Calculated properties

When GaSb (110) on top of CuInO2 (01-12) is calculated with r²SCAN+rVV10 with HSE06 band edges, the VBM of GaSb relative to CuInO2 is 1.46 eV and the CBM of GaSb relative to CuInO2 is 0.390 eV. When SrPd2P2 (space group I4/mmm) is calculated with r²SCAN+rVV10, the formation enthalpy is -0.92 eV atom⁻¹. We ran r²SCAN+rVV10 with HSE06 band edges on the MoTeSe/PtSSe vdW heterojunction (remark: this method failed a lab check: barrier for holes) and found that its VBM of PtSSe relative to MoTeSe is -0.264 eV. When Sn5O10P2 (space group P-1) is calculated with r²SCAN, the magnetization M is 0.00 μ_B/atom. When a CuAlTe2 (110)/trigonal SiO2 (10-11) stack, lattice match 2 is calculated with r²SCAN+rVV10, the shortest film–substrate distance is 1.72 Å. We ran r²SCAN+rVV10 with HSE06 band edges on InP (100) on top of BaSb2O6 (11-20) and found that its VBM of InP relative to BaSb2O6 is 3.00 eV and its CBM of InP relative to BaSb2O6 is -0.485 eV. We ran r²SCAN+rVV10 with HSE06 band edges on a monoclinic MoO2 (010)/LiO (0001) stack (remark: this method failed a lab check: a barrier's change between two metals on one substrate) and found that its electron Schottky barrier is 3.26 eV and its hole Schottky barrier is 1.10 eV. When an AlTi4N3 (0001)/ferroelectric orthorhombic ZrO2 (100) stack, lattice match 4 is calculated with r²SCAN+rVV10, the shortest film–substrate distance is 1.99 Å and the interface dipole (ID) is 0.961 eV.